Computed values

Gd2 O7 Pb2 (space group Fd$\bar{3}$m, #227) | DFT-HSE06 | theoretical band gap: 2.26 eV